planar-constrained hexagonal h-GaN with 6.25% of the cations replaced by Mg and 2.08% by Mo, stress-free, one quasi-random Ga44Mg3MoN48 cell; r2SCAN+rVV10; effective coordination of N atoms 3.6; average length of bonds to N 1.950 Å
planar-constrained hexagonal h-AlN with 16.7% of the cations replaced by Ca and 16.7% by Zr, clamped to the wurtzite phase's (0001) plane at +2% biaxial strain, one quasi-random Al32Ca8Zr8N48 cell; r2SCAN+rVV10; effective coordination of N atoms 3.5; average length of bonds to N 1.953 Å
(Be, Ti)-codoped AlN in the rocksalt structure (4.17% and 4.17% of cation sites, respectively), stress-free, one quasi-random Al44Be2Ti2N48 cell; r2SCAN+rVV10; effective coordination of N atoms 5.8; average length of bonds to N 2.011 Å